DFT results

V3B8 [Fmmm]; r2SCAN; shear modulus 232 GPa; Young's modulus 536 GPa
Cu5NiGa2S8 [I-4m2]; r2SCAN; shear modulus 25 GPa; Young's modulus 68 GPa
TlDySe2 [R-3m]; r2SCAN+rVV10; shear modulus 27 GPa; Young's modulus 69 GPa
Hf7Cu10 [Cmce, orthorhombic]; r2SCAN; shear modulus 59 GPa; Young's modulus 157 GPa
Cs2PbTe4 [Pnma, orthorhombic]; r2SCAN+rVV10; shear modulus 9 GPa; Young's modulus 24 GPa
HgZn2Se3 [I-4m2]; r2SCAN+rVV10; shear modulus 22 GPa; Young's modulus 58 GPa
Ba2Cu2O5 [Pna21, orthorhombic]; r2SCAN+U; shear modulus 19 GPa; Young's modulus 49 GPa
HfSbTe [P4/nmm, tetragonal]; r2SCAN; shear modulus 20 GPa; Young's modulus 55 GPa